Simulation summary

[DFT-HSE06] Sc₂GeS [R-3m] (remark: doubtful: it includes the strain energy of another functional's geometry): ΔHf = -1.47 eV per atom
[LAK] Ca₂GaIO₆ [R3] (remark: doubtful: it includes the strain energy of another functional's geometry): ΔHf = -2.04 eV per atom
[SevenNet-0 (machine-learned potential)] SrAuF₅ [P-1]: ΔHf = -2.25 eV per atom
[DFT-HSE06] Ta3Mo5 [Cmmm]: ΔHf = -0.18 eV per atom